Computed values

## MoSi₂O₇ in #128
r²SCAN+U results
formation energy: -2.59 eV per atom

## Li₃Ni₂SbO₆ in #70
r²SCAN+U results
magnetic moment: 0.00 μB per atom

## KGe₂TaO₇ in #163
hybrid DFT (HSE06) results
computed least direct gap: 5.94 eV

## Cu2Fe2Mo3O12 in Pbcn
r²SCAN+U results
shear modulus: 22 GPa
Young's modulus: 59 GPa